First-principles data

## CH3-terminated amorphous SiO2 (4.1 Si-CH3 nm⁻²), C atom (in C4H10Al; bonded to 3 H and C; one of 2 alike) of reacted AlEt3 (split into C4H10Al (on O) and C2H5 (on Si)), areal coverage of 0.69 per square nanometer
PBEsol ΔSCF on r2SCAN+rVV10 geometries results
remark: its lab check passed, but had no case like this; one small patch, and a learned potential made the glass; other products may be lower
C 1s XPS binding energy referred to the vacuum level of the surface before adsorption and calibrated to a single measured peak: 290.19 eV